Compound; Symmetry; Functional; Bulk modulus B [GPa]
HgIn2O4; Fd-3m; DFT-r2SCAN; 141
Pd5Bi; Cmme; DFT-PBEsol; 167
Sr2BiI; R-3m; DFT-r2SCAN; 22
Hf4N2O5; I4cm; HISS; 255